Calculated properties

shorted FeCAP made of (001)-oriented Pca21 ZrO₂ and (111)-oriented, nitrogen-terminated HfN electrodes, 8-cation-layer single-domain film, rock-salt HfN electrodes strained to match it, atomically abrupt interfaces, polarization relative to the cubic fluorite phase, layers counted from the interface at the tail of the polarization vector by r²SCAN+rVV10 (remark: not checked against measurements; an electrode reconstructed) => polar cation–anion offset (out of plane, cation plane no. 2) 0.30 angstrom, polar cation–anion offset (out of plane, cation plane no. 3) 0.31 angstrom, polar cation–anion offset (out of plane, cation plane no. 4) 0.31 angstrom, polar cation–anion offset (out of plane, cation plane no. 5) 0.32 angstrom, polar cation–anion offset (out of plane, cation plane no. 6) 0.33 angstrom, polar cation–anion offset (out of plane, cation plane no. 7) 0.32 angstrom
W/o-HfO₂/W stack in short circuit ((001)-oriented Pca2_1 film, (110)-oriented metal), 8 cation planes thick, bcc W strained to fit the film, abrupt single-domain model, polarization counted from cubic fluorite, with 1/2 H added for each outermost cation at its top interface, polarized away from the top interface, planes counted from the interface that the polarization points away from by r²SCAN+rVV10 (remark: not checked against measurements) => polar cation–anion offset (out of plane, cation plane no. 2) 0.28 angstrom, polar cation–anion offset (out of plane, cation plane no. 3) 0.30 angstrom, polar cation–anion offset (out of plane, cation plane no. 4) 0.30 angstrom, polar cation–anion offset (out of plane, cation plane no. 5) 0.30 angstrom, polar cation–anion offset (out of plane, cation plane no. 6) 0.30 angstrom, polar cation–anion offset (out of plane, cation plane no. 7) 0.31 angstrom